When an In atom (with a share of the trapped electrons; neighbours O at 2.15, 2.28, 2.28 and 2.30 Å; nearest metal In at 2.96 Å; 5.11 Å from the defect) at interstitial H (charge -1; as a hydroxyl; nearest metals Zn at 2.6 Å, Zn at 2.6 Å, In at 2.7 Å, In at 2.7 Å and Zn at 3.0 Å) in amorphous indium-zinc oxide (1:1 In:Zn) is calculated with r2SCAN ΔSCF (remark: not checked against measurements; a learned potential made the glass; it may ionize in a larger cell; metals trap two of the electrons, and in HSE06 such forms are almost never as stable as charge +1; includes a lasting rearrangement of the glass; without the cell's charged background, about 0.2 eV higher per unit of positive charge), the core-level In 3d binding-energy shift (relative to its element's mean in the defect-free film) is 0.06 eV.

When an In atom (neighbours O at 2.10, 2.14, 2.15, 2.16 and 2.17 Å; nearest metal Zn at 3.14 Å; 3.8 Å from the defect) at interstitial H (charge +1; as a hydroxyl; nearest metals Zn at 2.5 Å, In at 2.6 Å, Zn at 2.7 Å, Ga at 2.9 Å and Zn at 2.9 Å) in amorphous multicomponent oxide with In, Ga and Zn cations in a mole ratio of 2:1:1 is calculated with r2SCAN ΔSCF (remark: not checked against measurements; a learned potential made the glass; includes a lasting rearrangement of the glass; without the cell's charged background, about 0.2 eV higher per unit of positive charge), the core-level In 3d binding-energy shift (relative to its element's mean in the defect-free film) is 0.09 eV.

We ran LAK ΔSCF on r2SCAN geometries on an In atom (with a share of the trapped electrons; neighbours O at 2.16, 2.19, 2.20 and 2.30 Å; nearest metal In at 2.77 Å; 4.82 Å from the defect) at interstitial H (charge -1; as a hydroxyl; nearest metals In at 2.4 Å, In at 2.5 Å, In at 2.5 Å, In at 2.6 Å and Ga at 3.0 Å) in amorphous indium-gallium oxide (2:1 In:Ga) (remark: not checked against measurements; a learned potential made the glass; metals trap two of the electrons, and in HSE06 such forms are almost never as stable as charge +1; includes a lasting rearrangement of the glass; without the cell's charged background, about 0.2 eV higher per unit of positive charge) and found that its core-level In 3d binding-energy shift (relative to its element's mean in the defect-free film) is -0.18 eV.

We ran r2SCAN ΔSCF on an In atom (with a share of the trapped electrons; neighbours O at 2.17, 2.20, 2.25 and 2.36 Å; nearest metal Ga at 2.66 Å; 4.73 Å from the defect) at an O vacancy holding one H (charge -1; as H on metal; the missing O was bonded to 1 In, 1 Ga and 1 Zn; nearest metals Zn at 1.5 Å, In at 2.1 Å, Ga at 2.5 Å, Zn at 3.3 Å and Zn at 3.4 Å) in amorphous multicomponent oxide with In, Ga and Zn cations in a mole ratio of 5:1:3 (remark: not checked against measurements; a learned potential made the glass; it may ionize in a larger cell; metals trap two of the electrons, and in HSE06 such forms are almost never as stable as charge +1; without the cell's charged background, about 0.2 eV higher per unit of positive charge) and found that its core-level In 3d binding-energy shift (relative to its element's mean in the defect-free film) is -0.35 eV.

When an In atom (with a share of the trapped electrons; neighbours O at 2.05, 2.16, 2.40 and 2.50 Å; nearest metal In at 2.78 Å; 4.28 Å from the defect) at interstitial H (charge -1; as a hydroxyl; nearest metals Ga at 2.4 Å, Ga at 2.6 Å, In at 2.6 Å, Ga at 2.7 Å and In at 3.0 Å) in amorphous indium-gallium oxide (1:2 In:Ga) is calculated with LAK ΔSCF on r2SCAN geometries (remark: not checked against measurements; a learned potential made the glass; metals trap two of the electrons, and in HSE06 such forms are almost never as stable as charge +1; without the cell's charged background, about 0.2 eV higher per unit of positive charge), the core-level In 3d binding-energy shift (relative to its element's mean in the defect-free film) is -0.68 eV.

We ran r2SCAN ΔSCF on an In atom (neighbours O at 2.06, 2.07, 2.09 and 2.09 Å; H at 1.86 Å; nearest metal Ga at 3.21 Å; 1.86 Å from the defect) at interstitial H (charge -1; as H on metal; nearest metals In at 1.9 Å, In at 2.0 Å, Ga at 2.7 Å, In at 3.1 Å and Zn at 3.2 Å) in amorphous multicomponent oxide with In, Ga and Zn cations in a mole ratio of 2:3:1 (remark: not checked against measurements; a learned potential made the glass; usually not the lowest form at this charge; includes a lasting rearrangement of the glass; without the cell's charged background, about 0.2 eV higher per unit of positive charge) and found that its core-level In 3d binding-energy shift (relative to its element's mean in the defect-free film) is -0.41 eV.

We ran LAK ΔSCF on r2SCAN geometries on an In atom (neighbours O at 2.06, 2.16, 2.23 and 2.27 Å; H at 1.87 Å; nearest metal In at 3.13 Å; 1.87 Å from the defect) at an O vacancy with one H 2.3 Å away (charge -1; as H on metal; the missing O was bonded to 3 In; the metals nearest to the vacant site are In at 1.3 Å, In at 2.0 Å, In at 2.5 Å, In at 3.7 Å and In at 3.8 Å) in amorphous indium-gallium oxide (3:1 In:Ga) (remark: not checked against measurements; a learned potential made the glass; the structure isn't a minimum in HSE06; it may ionize in a larger cell; metals trap two of the electrons, and in HSE06 such forms are almost never as stable as charge +1; without the cell's charged background, about 0.2 eV higher per unit of positive charge) and found that its core-level In 3d binding-energy shift (relative to its element's mean in the defect-free film) is 0.05 eV.

When an In atom (with a share of the trapped electrons; neighbours O at 2.07, 2.22, 2.27 and 2.46 Å; nearest metal In at 2.87 Å; 2.97 Å from the defect) at interstitial H (charge -1; as a hydroxyl; nearest metals Zn at 2.5 Å, In at 2.8 Å, In at 3.0 Å, In at 3.1 Å and Zn at 3.2 Å) in amorphous multicomponent oxide with In, Ga and Zn cations in a mole ratio of 2:1:2 is calculated with HSE06 ΔSCF on r2SCAN geometries (remark: not checked against measurements; a learned potential made the glass; metals trap two of the electrons, and in HSE06 such forms are almost never as stable as charge +1; without the cell's charged background, about 0.2 eV higher per unit of positive charge), the core-level In 3d binding-energy shift (relative to its element's mean in the defect-free film) is -0.43 eV.

When an In atom (with a share of the trapped electrons; neighbours O at 2.06, 2.08, 2.19 and 2.52 Å; nearest metal In at 2.77 Å; 2.0 Å from the defect) at an O vacancy holding one H (charge -1; as H on metal; the missing O was bonded to 4 In; nearest metals In at 1.9 Å, In at 2.0 Å, In at 2.3 Å, In at 2.9 Å and Zn at 3.7 Å) in amorphous indium-zinc oxide (5:1 In:Zn) is calculated with r2SCAN ΔSCF (remark: not checked against measurements; a learned potential made the glass; it may ionize in a larger cell; metals trap two of the electrons, and in HSE06 such forms are almost never as stable as charge +1; without the cell's charged background, about 0.2 eV higher per unit of positive charge), the core-level In 3d binding-energy shift (relative to its element's mean in the defect-free film) is -0.69 eV.

When an In atom (neighbours O at 2.01, 2.07, 2.13, 2.15 and 2.30 Å; nearest metal Ga at 3.03 Å; 2.38 Å from the defect) at an O vacancy (charge +2; the missing O was bonded to 3 In and 1 Ga; nearest metals In at 2.4 Å, In at 2.5 Å, Ga at 2.7 Å, In at 2.7 Å and Ga at 3.2 Å) in amorphous In-Ga oxide (In:Ga = 1:1) is calculated with HSE06 ΔSCF on r2SCAN geometries (remark: not checked against measurements; a learned potential made the glass; the structure isn't a minimum in HSE06; without the cell's charged background, about 0.2 eV higher per unit of positive charge), the core-level In 3d binding-energy shift (relative to its element's mean in the defect-free film) is 0.21 eV.

When an In atom (with a share of the trapped electrons; neighbours O at 2.12, 2.13, 2.25, 2.28 and 2.37 Å; nearest metal In at 2.80 Å; 2.38 Å from the defect) at an O vacancy with one H 3.0 Å away (charge -1; as H on metal; the missing O was bonded to 2 In and 1 Zn; the metals nearest to the vacant site are In at 1.4 Å, In at 2.4 Å, Zn at 2.6 Å, Ga at 3.1 Å and In at 3.7 Å) in amorphous InGaZnO4 of low density (4.75 g/cm³) is calculated with r2SCAN ΔSCF (remark: not checked against measurements; a learned potential made the glass; metals trap two of the electrons, and in HSE06 such forms are almost never as stable as charge +1; without the cell's charged background, about 0.2 eV higher per unit of positive charge), the core-level In 3d binding-energy shift (relative to its element's mean in the defect-free film) is -0.30 eV.

We ran PBEsol ΔSCF on HSE06 geometries on an In atom (bonded to 6 O at 2.03 to 2.27 Å; bonded to the added O; 4.6 Å into the amorphous InGaZnO4 from the interface) at interstitial O (charge -2; 3.6 Å into the amorphous InGaZnO4 from the interface) in a stack of amorphous SiO2 on an amorphous InGaZnO4 substrate (remark: atoms' shifts narrowly missed their lab check; one small model of the interface; includes a wider rearrangement of the stack) and found that its core-level In 3d binding-energy shift (relative to the same atom without the defect) is -0.83 eV, its initial-state part of the In 3d shift (relative to the same atom without the defect) is -0.85 eV and its final-state (screening) part of the In 3d shift (relative to the same atom without the defect) is 0.02 eV.

When an In atom (with a share of the trapped electrons; neighbours O at 2.11, 2.12, 2.17 and 2.17 Å; nearest metal In at 2.94 Å; 1.87 Å from the defect) at an O vacancy (charge 0; the missing O was bonded to 2 In and 1 Ga; nearest metals In at 1.3 Å, In at 1.9 Å, Ga at 2.6 Å, Zn at 3.1 Å and In at 3.9 Å) in amorphous multicomponent oxide with In, Ga and Zn cations in a mole ratio of 4:1:1 is calculated with HSE06 ΔSCF on r2SCAN geometries (remark: not checked against measurements; a learned potential made the glass), the core-level In 3d binding-energy shift (relative to its element's mean in the defect-free film) is -0.43 eV.

When an In atom (with a share of the trapped electrons; neighbours O at 2.07, 2.14 and 2.22 Å; nearest metal Zn at 2.58 Å; 1.84 Å from the defect) at an O vacancy (charge 0; the missing O was bonded to 3 In and 1 Zn; nearest metals Zn at 1.8 Å, In at 1.8 Å, In at 2.5 Å, In at 2.7 Å and Zn at 3.8 Å) in amorphous In-Zn oxide (In:Zn = 2:1) is calculated with HSE06 ΔSCF on r2SCAN geometries (remark: not checked against measurements; a learned potential made the glass), the core-level In 3d binding-energy shift (relative to its element's mean in the defect-free film) is -0.58 eV.

When an In atom (bonded to 5 O at 2.07 to 2.37 Å and 1 N at 2.29 Å; bonded to the added N; 0.5 Å into the amorphous Al2O3 from the interface) at an O vacancy with added N (charge +5; 1.8 Å into the amorphous Al2O3 from the interface) in a stack of amorphous Al2O3 on amorphous InGaZnO4 is calculated with r2SCAN ΔSCF on HSE06 geometries (remark: atoms' shifts narrowly missed their lab check; one small model of the interface; includes a wider rearrangement of the stack; an unsure alignment; atoms move off their sites), the core-level In 3d binding-energy shift (relative to the same atom without the defect) is 1.20 eV.

We ran HSE06 ΔSCF on r2SCAN geometries on an In atom (neighbours O at 2.04, 2.10, 2.10, 2.12, 2.37 and 2.50 Å; nearest metal Zn at 3.05 Å; 2.33 Å from the defect) at interstitial H (charge +1; as a hydroxyl; nearest metals In at 2.3 Å, In at 2.5 Å, In at 2.6 Å, Zn at 2.7 Å and In at 2.8 Å) in amorphous In-Ga-Zn oxide (In:Ga:Zn = 3:2:1) (remark: not checked against measurements; a learned potential made the glass; without the cell's charged background, about 0.2 eV higher per unit of positive charge) and found that its core-level In 3d binding-energy shift (relative to its element's mean in the defect-free film) is 0.32 eV.

We ran r2SCAN ΔSCF on an In atom (with a share of the trapped electrons; neighbours O at 2.09, 2.10 and 2.11 Å; nearest metal In at 2.74 Å; 2.12 Å from the defect) at an O vacancy (charge 0; the missing O was bonded to 3 In and 1 Zn; nearest metals In at 1.8 Å, In at 2.1 Å, Zn at 2.4 Å, In at 2.4 Å and Ga at 2.9 Å) in amorphous multicomponent oxide with In, Ga and Zn cations in a mole ratio of 3:1:1 (remark: not checked against measurements; a learned potential made the glass) and found that its core-level In 3d binding-energy shift (relative to its element's mean in the defect-free film) is 0.01 eV.

When an In atom (neighbours O at 2.13, 2.16, 2.18, 2.23 and 2.26 Å; H at 1.96 Å; nearest metal Zn at 3.08 Å; 1.96 Å from the defect) at an O vacancy holding two H (charge 0; as two H on metals; the missing O was bonded to 3 In and 1 Zn; nearest metals In at 2.0 Å, In at 2.1 Å, Zn at 2.5 Å, In at 2.6 Å and Zn at 3.2 Å) in amorphous In-Ga-Zn oxide (In:Ga:Zn = 2:1:3) is calculated with HSE06 ΔSCF on r2SCAN geometries (remark: not checked against measurements; a learned potential made the glass), the core-level In 3d binding-energy shift (relative to its element's mean in the defect-free film) is 0.05 eV.

When an In atom (neighbours O at 2.03, 2.07, 2.19, 2.22 and 2.27 Å; nearest metal Ga at 3.05 Å; 2.29 Å from the defect) at an O vacancy (charge +2; the missing O was bonded to 2 In, 1 Ga and 1 Zn; nearest metals Zn at 2.2 Å, In at 2.3 Å, In at 2.3 Å, Ga at 2.9 Å and Ga at 3.2 Å) in amorphous multicomponent oxide with In, Ga and Zn cations in a mole ratio of 1:3:2 is calculated with HSE06 ΔSCF on r2SCAN geometries (remark: not checked against measurements; a learned potential made the glass; without the cell's charged background, about 0.2 eV higher per unit of positive charge), the core-level In 3d binding-energy shift (relative to its element's mean in the defect-free film) is 0.36 eV.

When an In atom (with a share of the trapped electrons; neighbours O at 2.10, 2.17, 2.25 and 2.38 Å; nearest metal In at 2.81 Å; 2.42 Å from the defect) at an O vacancy holding one H (charge -1; as H on metal; the missing O was bonded to 1 In, 1 Ga and 2 Zn; nearest metals Ga at 1.9 Å, Zn at 2.1 Å, In at 2.4 Å, Zn at 2.6 Å and In at 3.3 Å) in amorphous multicomponent oxide with In, Ga and Zn cations in a mole ratio of 1:1:4 is calculated with HSE06 ΔSCF on r2SCAN geometries (remark: not checked against measurements; a learned potential made the glass; it may ionize in a larger cell; metals trap two of the electrons, and in HSE06 such forms are almost never as stable as charge +1; without the cell's charged background, about 0.2 eV higher per unit of positive charge), the core-level In 3d binding-energy shift (relative to its element's mean in the defect-free film) is -0.94 eV.

When an In atom (with a share of the trapped electrons; neighbours O at 2.05, 2.23, 2.28, 2.41 and 2.53 Å; nearest metal In at 2.75 Å; 2.81 Å from the defect) at an O vacancy holding one H (charge -1; as H on metal; the missing O was bonded to 4 In; nearest metals In at 2.0 Å, In at 2.4 Å, Zn at 2.6 Å, In at 2.8 Å and In at 2.8 Å) in amorphous multicomponent oxide with In, Ga and Zn cations in a mole ratio of 10:1:1 is calculated with LAK ΔSCF on r2SCAN geometries (remark: not checked against measurements; a learned potential made the glass; it may ionize in a larger cell; metals trap two of the electrons, and in HSE06 such forms are almost never as stable as charge +1; includes a lasting rearrangement of the glass; without the cell's charged background, about 0.2 eV higher per unit of positive charge), the core-level In 3d binding-energy shift (relative to its element's mean in the defect-free film) is -0.23 eV.

We ran HSE06 ΔSCF on r2SCAN geometries on an In atom (neighbours O at 2.14, 2.17, 2.18, 2.25 and 2.28 Å; H at 1.85 Å; nearest metal In at 3.21 Å; 1.85 Å from the defect) at interstitial H (charge -1; as H on metal; nearest metals In at 1.9 Å, In at 2.8 Å, In at 2.8 Å, In at 3.1 Å and In at 3.5 Å) in amorphous In2O3 (a-In2O3) (remark: not checked against measurements; a learned potential made the glass; usually not the lowest form at this charge; without the cell's charged background, about 0.2 eV higher per unit of positive charge) and found that its core-level In 3d binding-energy shift (relative to its element's mean in the defect-free film) is -0.40 eV.

When an In atom (with a share of the trapped electrons; neighbours O at 2.08, 2.12, 2.18, 2.54 and 2.60 Å; nearest metal Ga at 3.01 Å; 1.94 Å from the defect) at an O vacancy (charge 0; the missing O was bonded to 1 In and 2 Ga; nearest metals Ga at 1.3 Å, In at 1.9 Å, Ga at 2.0 Å, Zn at 3.3 Å and Ga at 3.4 Å) in amorphous In-Ga-Zn oxide (In:Ga:Zn = 1:4:1) is calculated with r2SCAN ΔSCF (remark: not checked against measurements; a learned potential made the glass), the core-level In 3d binding-energy shift (relative to its element's mean in the defect-free film) is -0.16 eV.

When an In atom (with a share of the trapped electrons; neighbours O at 2.11, 2.20, 2.21 and 2.27 Å; nearest metal In at 3.02 Å; 3.26 Å from the defect) at interstitial H (charge -1; as a hydroxyl; nearest metals Zn at 2.4 Å, Zn at 2.5 Å, Ga at 2.9 Å, Ga at 3.2 Å and In at 3.3 Å) in amorphous multicomponent oxide with In, Ga and Zn cations in a mole ratio of 3:1:2 is calculated with LAK ΔSCF on r2SCAN geometries (remark: not checked against measurements; a learned potential made the glass; it may ionize in a larger cell; metals trap two of the electrons, and in HSE06 such forms are almost never as stable as charge +1; includes a lasting rearrangement of the glass; without the cell's charged background, about 0.2 eV higher per unit of positive charge), the core-level In 3d binding-energy shift (relative to its element's mean in the defect-free film) is -0.49 eV.

When an In atom (neighbours O at 2.03, 2.03 and 2.10 Å; H at 1.73 Å; nearest metal Zn at 3.25 Å; 1.73 Å from the defect) at an O vacancy holding one H (charge +1; as H on metal; the missing O was bonded to 2 In and 2 Zn; nearest metals Zn at 2.0 Å, In at 2.1 Å, In at 2.1 Å, Ga at 3.7 Å and Ga at 3.7 Å) in amorphous multicomponent oxide with In, Ga and Zn cations in a mole ratio of 5:1:6 is calculated with r2SCAN ΔSCF (remark: not checked against measurements; a learned potential made the glass; includes a lasting rearrangement of the glass; without the cell's charged background, about 0.2 eV higher per unit of positive charge), the core-level In 3d binding-energy shift (relative to its element's mean in the defect-free film) is -0.01 eV.

When an In atom (neighbours O at 2.08, 2.16, 2.21, 2.25 and 2.33 Å; nearest metal Zn at 2.99 Å; 2.83 Å from the defect) at interstitial H (charge +1; as a hydroxyl; nearest metals Ga at 2.5 Å, Zn at 2.5 Å, Zn at 2.6 Å, In at 2.8 Å and Ga at 3.0 Å) in amorphous In-Ga-Zn oxide (In:Ga:Zn = 1:2:1) is calculated with r2SCAN ΔSCF (remark: not checked against measurements; a learned potential made the glass; without the cell's charged background, about 0.2 eV higher per unit of positive charge), the core-level In 3d binding-energy shift (relative to its element's mean in the defect-free film) is 0.99 eV.

We ran PBEsol ΔSCF on r2SCAN geometries on the (Vac_P–Sn_In) defect complex in indium phosphide (InP) (charge +2, atom: In with 3 P at 2.50 to 2.51 Å, 2.9 Å from the defect) (remark: such values missed their lab check, which had only other elements; one k-point can split like atoms by about 0.3 eV) and found that its core-level In 3d binding-energy shift (relative to the perfect crystal) is 0.85 eV.

When an In atom (with a share of the trapped electrons; neighbours O at 2.10, 2.14 and 2.15 Å; nearest metal Zn at 2.64 Å; 2.72 Å from the defect) at interstitial H (charge -1; as a hydroxyl; nearest metals Zn at 2.2 Å, Zn at 2.4 Å, Zn at 2.5 Å, In at 2.7 Å and In at 2.7 Å) in amorphous In-Zn oxide (In:Zn = 1:2) is calculated with r2SCAN ΔSCF (remark: not checked against measurements; a learned potential made the glass; metals trap two of the electrons, and in HSE06 such forms are almost never as stable as charge +1; includes a lasting rearrangement of the glass; without the cell's charged background, about 0.2 eV higher per unit of positive charge), the core-level In 3d binding-energy shift (relative to its element's mean in the defect-free film) is 0.05 eV.

When an In atom (bonded to 5 O at 2.09 to 2.17 Å; 2.3 Å from the defect's centre; 1.8 Å into the amorphous In3GaZn2O8 from the interface) at an O vacancy (charge +2; 0.4 Å into the amorphous HfO2 from the interface) in a stack of amorphous HfO2 on amorphous In3GaZn2O8 is calculated with PBEsol ΔSCF on HSE06 geometries (remark: atoms' shifts narrowly missed their lab check; one small model of the interface; includes a wider rearrangement of the stack; atoms move off their sites), the core-level In 3d binding-energy shift (relative to the same atom without the defect) is 0.41 eV, the initial-state part of the In 3d shift (relative to the same atom without the defect) is 0.41 eV and the final-state (screening) part of the In 3d shift (relative to the same atom without the defect) is 0.00 eV.